Calculated properties

Task: estimate the detailed balance with unit sticking on r2SCAN+rVV10//rev-vdW-DF2 result for Al(CH3)2I(ads) on Mo(321) (remark: the same calculation in rev-vdW-DF2 missed its lab check on binding energies; some starts fell apart, so it may be short-lived).
Answer: lg(k_des/s⁻¹) at T = 200 °C -18.5, lg(k_des/s⁻¹) at T = 300 °C -12.0 and lg(k_des/s⁻¹) at T = 400 °C -7.5